Computed values

Formula, Symmetry, Case, Functional, Remark, Result
W3S5Te, "Cm, No. 8", "freestanding sheet, 2 monolayers", PBE+D3(BJ), -, mean distance to the nearest neighbour 2.443 Å; height between the outermost atoms 9.872 Å; mean spacing of the layers 6.330 Å
AlB4Sb5, "Cm, No. 8", -, DFT (PBE), -, lattice constant a 6.635 Å; lattice constant b 3.831 Å; lattice constant c 16.23 Å
lautite (CuAsS), -, "phosphorus-for-arsenic substitution (PAs), x_P = 25%", r2SCAN meta-GGA, -, lattice constant a 11.28 Å; lattice constant b 3.727 Å; lattice constant c 5.366 Å; mean distance from the doped site to its 4 nearest neighbours 2.303 Å; change in volume per atom -2.462 %
ordered In0.5Ga0.5As0.5Sb0.5, "R3m, No. 160", "(11-20)-oriented surface, film thickness 8.5 Å", r2SCAN meta-GGA, -, calculated band gap 1.1 eV
ordered InP0.4As0.2Sb0.4, "R3m, No. 160", "(11-20)-oriented surface, film thickness 6.5 Å", WC, -, ionization potential 4.9 eV
cubic SrSi2, -, "(001)-oriented surface, film thickness 6.5 Å", PET-OMat-S (machine-learned potential), -, surface energy 0.7 J/m²
ordered ZrSSe0.5Te0.5, "Pm, No. 6", "freestanding sheet, 1L", PBE+D3(BJ), doubtful, density of states within about 0.2 eV of the Fermi level 0.128 states/eV per atom
Zn2SSe, P63mc, "(10-10) surface, 6.8 Å film", HSEsol, -, calculated band gap 2.6 eV
Fe4Co, C2/m, "(001) surface, 10.3 Å film", DFT (PBEsol), doubtful, density of states within about 0.2 eV of the Fermi level 2.095 states/eV per atom
ordered RbCsSe1.5S1.5, "Cm, No. 8", "(010)-oriented surface, film thickness 15.9 Å", PET-MAD-S 1.6 (machine-learned potential), -, surface energy 0.2 J/m²
HfNb3N4, "Imm2, No. 44", "(100)-oriented surface, film thickness 7.5 Å", DFT (PBE), -, mean distance to the nearest neighbour 2.113 Å; distance between the film's outermost nuclei 6.052 Å; shortest distance between two atoms 2.007 Å
CaMgF4, Cmmm, -, HSE06@PBE, -, calculated band gap 8.9 eV
TaC, -, "slab cut parallel to the (110) plane, ca. 9 Å thick, outermost tantalum exchanged for niobium", DFT (PBEsol), -, mean distance to the nearest neighbour 2.155 Å; height between the outermost atoms 7.863 Å; distance from a replaced site to the nearest atom of the rest of the film 2.088 Å
La2CoIn8, "P4/mmm, No. 123", "lead-for-indium substitution (PbIn) (site 3 of 3), x_Pb = 12.5%", DFT (PBEsol), -, density of states within about 0.4 eV of the Fermi level 0.520 states/eV per atom
IrCu, "P4/mmm, No. 123", -, MACE-MPA-0 (machine-learned potential), -, energy of formation 0.3 eV per atom
ordered Ga0.5Al1.5O3, "Cm, No. 8", "neutral missing oxygen atom (VO) (site 1 of 6), 30-atom simulation cell", DFT (PBE), -, mean outward shift of the defect site's first shell of neighbours -0.065 Å; largest shift of a host atom 0.437 Å